Task: estimate the r2SCAN+rVV10 result for Sn5GeSb4 (I4/mmm).
Answer: heat of formation 0.1 eV atom⁻¹